DFT results

isolated In atom on defective free-standing ML 1T-HfSe2 (one V_Se, upper Se sublayer), where it lands from above by r2SCAN+rVV10 => minimum In–Se separation 3.23 Å